Computed values

crystal; space group; system; method; remark; result
gaseous Se(tBu)2; -; name: bis(tert-butyl)selenium; PBE0-D3(BJ)//ωB97X-D3(BJ); not checked against measurements; IE_ad 7.53 eV
Ta(110) (clean surface); -; ordered monolayer of the sulfonic acid C6H6O3S (R-SO3H → RSO3* + ½ H2, R = phenyl), molecules packed at 3.72 per nm², 2 to a cell; optB88-vdW on rev-vdW-DF2 geometries; "not checked against measurements; a ring has leant over, and binds through its carbons"; SAM formation energy per molecule vs the unfunctionalized surface and gas-phase precursor (negative if exothermic) -3.66 eV
thermal ALD, film: Mo₅Si₃, starting surface: Mo₅Si₃(110), Si-terminated, pulse sequence: MoCl₄, Si₂Cl₆, H₂; -; doses: 10 Pa for 2 s then 100 Pa for 10 s then 100 Pa for 10 s, with 5 s purges; a mean-field microkinetic model on optB88-vdW//rev-vdW-DF2 (worse than guessing on published processes); "this model missed its lab check; depends on steps whose barriers are unknown; some by-products' volatility is assumed; no growth of Mo5Si3; that may be false, as this functional puts deposition too far uphill"; "net Mo GPC at 200 °C 0.00 atoms/nm²; net Si GPC at 200 °C 0.00 atoms/nm²; net Mo GPC at 300 °C 0.00 atoms/nm²; net Si GPC at 300 °C -0.0051 atoms/nm²"
hydroxylated m-ZrO₂(1̄11) at a bridging OH coverage of 4.5 nm⁻²; -; "surface O atom (bonded to 3 Zr, and to Si of the adsorbate; 1.1 Å below the adsorbate-free surface's top heavy atom) beside intact adsorbed SiH4, surface concentration Γ = 0.75 nm⁻²"; r²SCAN on r²SCAN+rVV10 geometries; a bond of the surface opens; "ground-state partial charge on O from Bader analysis -1.46 e; Bader charge on core-ionised O, counting the hole's positive charge -0.90 e"
an extra Mo atom in amorphous Al3O3N; -; charge +3, Fermi level at mid-gap, mean over cells' lowest sites; DD-PBE0 on r²SCAN geometries; "not checked against measurements; a learned potential made the glass; the glass settled further in some cells"; solution energy (atomic Mo reference) -2.09 eV
amorphous ternary oxide containing gallium and zinc in a mole ratio of 5 to 1; -; "Ga atom (bonded to 4 O; 3.84 Å from the defect) at an O vacancy with one H 2.9 Å away (charge -1; as H on metal; the missing O was bonded to 3 Ga; the metals nearest to the vacant site are Ga at 1.5 Å, Ga at 1.6 Å, Ga at 2.1 Å, Ga at 3.1 Å and Ga at 3.5 Å)"; HSE06 on r²SCAN geometries; "such values missed their lab check; a learned potential made the glass; metals trap two of the electrons"; C_Q (e²qQ/h) of ⁷¹Ga -18.2 MHz
cobalt silicide CoSi₂; No. 225; Feᵢ diffusion; r2SCAN meta-GGA; not checked against measurements; "barrier to long-range 3D migration 2.80 eV; transition-state solution energy of Fe, highest saddle, vs. elemental bulk Fe 2.50 eV"
SiO₂ on the polar planes of SiC (4H polytype, model 2); -; "C dangling bond (backed by three Si, a C adatom over a second-layer C) with added H (charge +2; 0.5 Å into the amorphous SiO2 from the interface at the Si face (0001) of 4H-SiC; nearest its centre are C at 0.5 Å, H at 0.5 Å and C at 2.0 Å) in a stack"; PBEsol on HSE06 geometries; "atoms' shifts narrowly missed their lab check; one small model of the interface; the defect has rebonded away from its first site"; "initial-state Si 2p XPS shift produced by the defect at a single atomic site 3.7 Å from its center 0.79 eV; initial-state Si 2p XPS shift produced by the defect at a single atomic site 3.8 Å from its center 0.66 eV; initial-state Si 2p XPS shift produced by the defect at a single atomic site 3.9 Å from its center 2.25 eV"
pristine C54 TiSi₂(001); -; "surface Ti atom (bonded to 7 Si, and to O and C of the adsorbate; level with the adsorbate-free surface's top heavy atom; one of 2 alike) beside intact adsorbed dicobalt hexacarbonyl tert-butylacetylene, surface concentration Γ = 0.64 nm⁻²"; PBEsol ΔSCF on r²SCAN+rVV10 geometries; "its lab check passed, but had no case like this; the thin slab distorts; the surface is metastable, as it has a lower form; partly dissociated, with a bond stretched by over 18%; its calibration, in a metal, may not carry over"; Ti 2p3/2 binding energy (referenced to the Fermi level, calibrated to one measured line) 453.97 eV
amorphous MgSiO₃ network; -; one Kr atom; r²SCAN on r²SCAN+rVV10 geometries; "not checked against measurements; a learned potential made the glass; in some cells counted from a lower form of the glass"; solution energy at the most stable site (relative to the free gas, negative if bound, median of 5 cells) 0.98 eV
gaseous SnH3F; -; name: fluorotrihydridotin; G0W0@ωB97X-D3(BJ)//ωB97X-D3(BJ); not checked against measurements; "IE of occupied level 2, numbered from the top with degenerate levels merged 14.3 eV; IE of occupied level 3, numbered from the top with degenerate levels merged 18.0 eV; IE of occupied level 4, numbered from the top with degenerate levels merged 34.9 eV"
reaction Al(N(CH3)2)Cl2* → Al(N(CH3)2)Cl* + Cl* on Al/Cu-terminated θ-CuAl2(101); -; -; rev-vdW-DF2; this method puts whole depositions too far uphill; ΔE_r (each adsorbed species calculated separately) 0.15 eV
amorphous SiO₂ with a surface OH concentration of 4.1 × 10¹⁴ cm⁻²; -; "etch step (*O)SiF3 + HCl(g) + NH3(g) → *OH + NH3(g) + SiClF3(g) (HCl breaking the last Si-O back bond, with NH3 as the proton's relay; once the site has reacted with 2 HF), four-coordinate Si site, Si-F = 1.56/1.57/1.57 Å and Si-O = 1.60 Å in the initial state, 1.60 Å bond dissociates, 1.45 nm² periodic cell"; r²SCAN+rVV10; "a proton is already shared or passed in the adsorbed state; one patch of a glass that a learned potential made; one site of one small amorphous model; the surface is metastable, as it has a lower form"; zero-point energy correction to the co-adsorption energy of the two reactant molecules 0.28 eV
In-site-doped In₂O₃ (Ia-3) with [Mo]/([Mo] + [In]) = 3.12% (9.5×10²⁰ cm⁻³); -; neutral dopant in a periodic supercell, site coordinated by 6 O, undoped r2SCAN lattice parameters, site symmetry -3, without SOC; LAK on r²SCAN geometries; "the same calculation in HSE06 missed its lab check; another form is close in energy, and other methods may prefer it; dopant states pin the Fermi level, so the carrier count is an estimate"; "E_F − E_V 2.357 eV; energy upshift ΔE of the fundamental absorption edge 0.436 eV"
Zn₂SnO₄ (P₄₁₂₂) with 25% Sb substitution for Sn (3.1×10²¹ cm⁻³); -; without spin-orbit coupling, periodic arrangement of neutral dopant atoms, undoped bulk r2SCAN cell dimensions; r2SCAN meta-GGA; not checked against measurements; "energy shift upon doping of the lowest component of the split valence band maximum -0.281 eV; spectral weight in the lowest-energy level arising from valence band edge splitting 21 %; ΔE on doping of the 2nd-lowest split VBM level -0.063 eV; spectral weight of the second-lowest sublevel of the split valence band edge 50 %; shift of the third-lowest valence-band-edge sublevel upon doping 0.022 eV; spectral weight of the third-lowest split valence-band-edge level 27 %"
a-InGaZnO₄ surface at a coverage of 6.9 OH/nm²; -; band of the antisymmetric deformation of CH3 bonded to Al (2 modes per cell) at the reacting site after the step O-H* + O-AlMe2* → (O)2AlMe* + CH4 (earlier: AlMe3 monomer binds at O-H and loses Me as CH4), 1.2 nm² per periodic cell; DFT (PBEsol); "such values missed their lab check in r2SCAN+rVV10; one small patch, and a learned potential made the glass; another conformer than in r2SCAN+rVV10; the product may have lower forms"; intensity-weighted mean harmonic frequency 1374 cm⁻¹